gas-phase reaction AlCpI2 → AlCpI + I; PBE0-D3(BJ) (remark: not checked against measurements); enthalpy of reaction at 298 K 305.3 kJ mol⁻¹; reaction entropy ΔS at T = 298 K and p = 1 bar 139 J/(mol K)
adsorbate-free Cu(111) surface, ordered monolayer of the sulfonic acid C12H26O3S (R-SO3H → RSO3* + ½ H2, R = dodecyl), surface density 4.55 molecules per nm², 1 in each cell; optB88-vdW on rev-vdW-DF2 geometries (remark: not checked against measurements); average reaction energy per adsorbate (uncoated surface and gas as reference, negative = favourable) -2.48 eV
decomposition of chemisorbed or physisorbed CH3CH2CH2CH3 to surface-bound CH3CH2CH2CH2 and H on Ni/Si-terminated NiSi(111); RPBE//rev-vdW-DF2; transition-state level on the energy profile, with the gas-phase reactant as zero 1.71 eV
metal-insulator-metal stack of monoclinic (010) HfO2 with (001) TiN electrodes and an additional oxygen dose of 3.7 × 10¹⁴ atoms/cm², Ti atom (bonded to 5 N at 2.00 to 2.19 Å and 1 F at 2.21 Å; bonded to the added F; in the electrode's outer plane) at F on O's site (2.0 Å into the monoclinic HfO2(010) from the electrode's outer plane) in a stack; r2SCAN ΔSCF (remark: atoms' shifts narrowly missed their lab check; one small model of the interface); Ti 2p BE shift vs. the same atom without the defect -0.41 eV
rutile O2Ti, vacancy on the oxygen sublattice (V(O)), charge +1, spin 1/2, about Cs symmetry, nucleus: Ti with 6 O at 1.87 to 2.02 Å, 2.82 Å from the atom with the most spin; DD-PBE0 on HSE06 geometries (remark: the defect's images may have set the spin's place; its structure isn't quite that of the measured centre); ∫(ρ↑ − ρ↓) dV over the atom's Voronoi cell 0.137 electrons
pre-reaction complex of the gas-phase oxidative addition Ni(CO)3 + Si2H6 → Ni(SiH3)2(CO)3, singlet spin state; PBE0-D3(BJ)//ωB97X-D3(BJ) (remark: not checked against measurements); enthalpy change from the free reactants at 298 K -43.1 kJ mol⁻¹
single gas-phase pair of neutral Ar and Hf atoms, lowest-lying state found, central collision (b = 0), energy in the centre-of-mass frame; scalar-relativistic LDA (remark: not checked against measurements); apsis of the collision at 300 eV 0.827 Å; apsis of the collision at 1000 eV 0.590 Å; apsis of the collision at 3000 eV 0.420 Å
F at the (10-11)[1-210] symmetric tilt grain boundary in hcp Ru, dopant on Ru site, 1.52 dopant atoms/nm²; LAK + Landauer transport (remark: the same calculation in r2SCAN missed its lab check on pure metals' clean boundaries; may not be converged); segregation-induced change in GB specific resistance 0.244 fΩ m²; areal resistance 0.531 fΩ m²; average probability of electron reflection 46.4 %; Landauer conductance per unit area 0.8737 ×10¹⁵ S/m²
gas-phase reaction Ti(NEt2)(OMe)3 → Ti(OMe)3 + NEt2; a collision-limit estimate on PBE0-D3(BJ) (remark: not checked against measurements); log10 of the upper limit to the high-pressure-limit rate constant (s⁻¹) at 200 °C -9.1; log10 of the upper limit to the high-pressure-limit rate constant (s⁻¹) at 300 °C -3.8; log10 of the upper limit to the high-pressure-limit rate constant (s⁻¹) at 400 °C -0.1
the gas-phase reaction GaCl2(NHiPr) → GaCl2(NH2) + propene; r2SCAN-D4//PBE0-D3(BJ) (remark: not checked against measurements; the program warned about an electronic state); Δ‡H at 298 K (one step) 273.6 kJ mol⁻¹
the first intermediate in the aqueous cleavage of the Si-Sn bond of Si(OH)3-SnH3 (a cluster model of SiGeSn) by F⁻, 3 further explicit waters, etchant at 1 mol/L, associative path; at this point: adduct; ωB97M-V/SMD//B3LYP-D4; Wiberg bond order between the central Si and the leaving Sn 0.62; IAO-derived charge of the silicon center 1.70 e; leaving-tin IAO charge 0.10 e; Wiberg index of the Si–F bond just formed 0.49
gaseous HfBr(NMe2)3, name: bromotris(dimethylamido)hafnium; ωB97M-V//ωB97X-D3(BJ) (remark: the ion is at best metastable); Hf 5d character of the added electron's orbital in the geometry-optimised anion 62 %; Hf 6s character of the added electron's orbital in the geometry-optimised anion 23 %; share of the attached electron's orbital in the relaxed anion not accounted for by the isolated atoms' occupied shells 5 %; r.m.s. radius of the attached electron's orbital in the geometry-optimised anion 2.0 Å
W(110) (clean surface), reaction Hf(OtBu)4 → Hf(OtBu)3* + OtBu* (Hf(OtBu)4 = tetrakis(tert-butoxo)hafnium) at a full inhibitor layer of 3-hexyne (bound by hexyne → C6H9* + ½ H2; 3.4 per nm²), less one molecule per cell,, simulation cell cross-section 1.48 nm²; rev-vdW-DF2//r2SCAN+rVV10 (remark: not checked against measurements); ΔE‡ relative to the separated reactants 1.96 eV; inhibitor-induced shift in transition-state energy (inhibited minus uninhibited surface, each at its best site) 4.20 eV; ΔE, separated reactants → adsorbed products 0.97 eV
second transition state in the aqueous cleavage of the Si-O bond of Si(OH)2F-OSi(OH)3 (a cluster model of SiO2) by water (helped by F⁻), 3 further explicit waters, etchant at 1 mol/L, associative path; at this point: H transfer; ωB97M-V/SMD//B3LYP-D4; Wiberg bond order between the central Si and the leaving O 0.67; IAO-derived charge of the silicon center 1.92 e; leaving-oxygen IAO charge -1.03 e
gaseous tBu-amd, name: the neutral radical of the N,N'-di-tert-butylacetamidinato ligand; PBE0-D3(BJ)//ωB97X-D3(BJ) (remark: not checked against measurements); VIE 8.38 eV; ionization energy (adiabatic, cation rearranged) 5.19 eV; vertical EA 1.70 eV; anion vertical electron detachment energy (VEDE) 1.97 eV
NH3 adsorbed on Si(111), with one Cl on each top Si atom, coverage 0.87 per nm², intact; RPA@PBEsol//r2SCAN+rVV10 (remark: not checked against measurements); energy of adsorption, negative when adsorption is favorable -0.09 eV
a-InGaZnO (In:Ga:Zn = 3:1:2), Zn atom (neighbours O at 1.92, 2.00, 2.10, 2.14 and 2.21 Å; nearest metal Ga at 2.97 Å), quenched, defect-free, sample ID 1; DFT-r2SCAN (remark: not checked against measurements; a learned potential made the glass); Zn 1s BE shift (initial state only) vs. mean Zn BE of the defect-free film -0.45 eV
4H-SiC (P63mc) with B on 2.78% of the Si sites (1.3×10²¹ cm⁻³), periodic array of neutral dopants, site beside 4 C (hexagonal), at the undoped r2SCAN lattice, site symmetry 3m, no spin-orbit coupling; DFT-r2SCAN (remark: the same calculation in HSE06 missed its lab check; another form is close in energy, and other methods may prefer it); calculated change in Eg on adding as many holes to the undoped host in jellium 0.033 eV; Drude effective mass of the pure host with as many valence-band holes on a homogeneous negative background 1.07 mₑ; unscreened plasma energy of the undoped host at the same hole concentration with a jellium background 1.31 eV
w-AlN with 6.25% O on the anion sublattice and 2.08% compensating vacancies on the cation sublattice, (0001) thin film biaxially strained by -2%, Al47N45O3 simulation cell; DFT (LDA) (remark: the same calculation in r2SCAN+rVV10 missed its lab check); electromechanical coupling coefficient k_t² 4.6 %
non-crystalline SiO2 carrying 4.1 OH per nm² of surface, In atom (bonded to 3 Cl, and to O of the surface) of intact adsorbed InCl3, 0.69 nm⁻² coverage; r2SCAN ΔSCF on r2SCAN+rVV10 geometries (remark: not checked against measurements; one small patch, and a learned potential made the glass; the surface is metastable, as it has a lower form); In 3d5/2 binding energy shift relative to In bonded to 3 Cl in gas-phase InCl3 -1.54 eV; ΔBE_initial(In 3d5/2) vs. In bonded to 3 Cl in InCl3(g) -0.86 eV; screening contribution to the In 3d5/2 binding energy shift with respect to In bound to 3 Cl atoms in gaseous InCl3 -0.68 eV
*SiH2OC(CF3)(CHC(CF3)(O)) dissociation to *hfac + *SiH2 on Rh(211), hfac: hexafluoroacetylacetonate; RPBE//rev-vdW-DF2 (remark: further bonds break past the saddle); Ea from the adsorbed reactant 0.07 eV
RuSi [Pm-3m, No. 221], oxygen displaced off-center from the ruthenium lattice site; LAK + defect scattering theory (remark: not checked against measurements; may not be converged with the cell's size); dρ_0/dc (c → 0) 11.4 μΩ cm per at.%
monoclinic Ga2O3, phosphorus dopant on an oxygen site (P(O)), charge +2, spin 1/2, on the O site with 3 Ga at a mean 1.91 Å, about C1 symmetry, nucleus: O with 1 P at 1.64 Å and 2 Ga at 1.95 to 2.23 Å, 1.64 Å from the atom with the most spin; DFT-HSE06 (remark: this charge is never the stable one); isotropic hyperfine interaction with the oxygen-17 nucleus -11.5 MHz; anisotropic ¹⁷O hyperfine coupling constant b (A∥ = a + 2b) -16.1 MHz; ¹⁷O quadrupole coupling constant -5.84 MHz; asymmetry parameter η 0.63; ∫(ρ↑ − ρ↓) dV over the atom's Voronoi cell 0.089 electrons; site-projected net spin of s character (PAW sphere) 0.002 electrons
single gas-phase pair of neutral Te and Ta atoms, unrestricted formalism, lowest electronic state obtained; scalar-relativistic r2SCAN; number of excess majority-spin electrons at a distance of 0.5 Å 3; number of excess majority-spin electrons at a distance of 0.6 Å 1; number of excess majority-spin electrons at a distance of 0.7 Å 1; number of excess majority-spin electrons at a distance of 0.8 Å 1; number of excess majority-spin electrons at a distance of 0.9 Å 1; number of excess majority-spin electrons at a distance of 1 Å 1